Within HSE06 on r2SCAN+rVV10 geometries, a free-standing (010) film of 6 cation layers cut from polar orthorhombic (Pca21) ZrO2 (polar axis c, at +3% biaxial strain, bare) (remark: not checked against measurements) is found to have a bulk energy difference ΔE (equally strained parent crystal minus unstrained monoclinic P21/c) of 131.3 meV per cation.

an isolated slab with 6 metal-atom layers built from bulk ferroelectric Pca21 HfO2 in the (001) orientation (polar axis c, at +3% biaxial strain, bare, faces named by its polarization as cut) was studied in LDA on r2SCAN+rVV10 geometries (remark: not checked against measurements), where its bulk energy difference ΔE (equally strained parent crystal minus unstrained monoclinic P21/c) equals 173.7 meV per cation.

an isolated slab with 5 metal-atom layers built from bulk ferroelectric Pca21 Hf0.5Zr0.5O2 in the (111) orientation (polar axis c, Hf and Zr in alternate planes, at +1.5% biaxial strain, bare) was studied in r2SCAN on r2SCAN+rVV10 geometries (remark: not checked against measurements), where its bulk energy difference ΔE (equally strained parent crystal minus unstrained monoclinic P21/c) equals 65.7 meV per cation and its E_vac(P+ face) − E_vac(P− face) equals -1.29 eV.